First-principles data

## Zr2SeTe3 in Pm, sheet, 1 layer
rev-vdW-DF2 results
work function: 5.05 eV

## LiZrSe<sub>2</sub> in P-3m1
DFT-HSE06 results
remark: doubtful: it includes the strain energy of another functional's geometry
formation energy: -1.51 eV per atom

## CsRbTlCl<sub>5</sub> in Imm2
DFT-HSE06 results
density: 3.333 g/cm³
mean distance to the nearest neighbour: 2.778 Å
mean distance from Cs to its 10 nearest neighbours: 3.746 Å
mean distance from Rb to its 10 nearest neighbours: 3.749 Å

## TaCoNi<sub>2</sub> (100) in I-4m2, 7.2 Å thick
DFT-PBEsol results
density of states within about 0.2 eV of the Fermi level: 1.140 states/eV per atom

## Li<sub>2</sub>SrSiO<sub>4</sub> in I-42m, neutral vacancy on the Sr sublattice (V<sub>Sr</sub>), simulation box of 32 atoms
DFT-PBEsol results
calculated widest gap near the Fermi level: 5.166 eV
calculated gap between filled and empty levels: 0.000 eV

## FePt<sub>5</sub>Zn<sub>4</sub> (110) in P4/mmm, 6.0 Å thick
HISS results
magnetic moment: 0.39 μB per atom

## Rb2PoBr6 in Fm-3m, (111) surface, 12.5 Å film
DFT-PBEsol results
electron affinity: 3.95 eV

## LaAuBi<sub>2</sub> in P4/nmm, Lu atom occupying a La lattice site (Lu<sub>La</sub>), 1 of 8 replaced
SOGGA results
density of states within about 0.4 eV of the Fermi level: 0.430 states/eV per atom

## Pd<sub>2</sub>AgSn (110) in Fm-3m, 6.8 Å thick
PBEsol+DMFT results
largest lasting moment of a d shell in the paramagnet: 0.019 μB
largest instantaneous moment of a d shell: 0.658 μB
mass enhancement of the quasiparticles: 1.015

## Hf<sub>3</sub>PTe<sub>3</sub> (010) in P2<sub>1</sub>/m, 7.6 Å thick
DFT-r2SCAN results
work function: 4.08 eV

## BaSr<sub>2</sub>AlO in P4/mmm
r2SCAN-L results
density of states within about 0.4 eV of the Fermi level: 0.700 states/eV per atom

## CoZnSn, (100) film, about 10 Å thick (on the ordered crystal's own axes), with Mn for the outermost Co
DFT (LDA) results
magnetic moment: 0.44 μB per atom

## SnGe<sub>7</sub>S<sub>2</sub>Se<sub>4</sub>Te<sub>2</sub> in I4mm
DFT (LDA) results
remark: doubtful: it includes the strain energy of another functional's geometry
formation energy: -0.26 eV per atom

## LaPb in I4<sub>1</sub>/amd
HSE12 results
density of states within about 0.2 eV of the Fermi level: 0.486 states/eV per atom
mean Fermi velocity: 5.637 10⁵ m/s

## MgSc2Ge2 in P4/mbm, (101) surface, 12.0 Å film
r2SCAN+D3(BJ)-ATM results
surface energy: 1.77 J/m²

## Pt<sub>6</sub>AuGa in P4/mmm, Ag atom occupying an Au lattice site (Ag<sub>Au</sub>), 1 of 4 replaced
DFT-r2SCAN results
substitution energy: -0.17 eV